DFT results

HZO (Pc, No. 7), V_O-V_O pair, polar orthorhombic phase, Hf and Zr in alternate (001) planes, charge +1, spin 1/2, on the O site with 1 Hf and 2 Zr at a mean 2.11 Å and the O site with 2 Hf and 2 Zr at a mean 2.19 Å, about C1 symmetry, nucleus: Zr with 6 O at 2.10 to 2.21 Å, with the most spin | DD-PBE0 on HSE06 geometries (remark: the isotropic part lacks core polarization) | axial ⁹¹Zr hyperfine coupling b (A∥ = a + 2b) -14.3 MHz
monoclinic zirconia, F_O, charge 0, spin 1/2, on the O site with 3 Zr at a mean 2.09 Å, about C1 symmetry, nucleus: Zr with 7 O at 2.06 to 2.25 Å, 3.41 Å from the atom with the most spin | DD-PBE0 on HSE06 geometries (remark: hardly checked against measurements for such a metal; the orbital term is left out, and may be large; the isotropic part lacks core polarization) | axial ⁹¹Zr hyperfine coupling b (A∥ = a + 2b) 1.20 MHz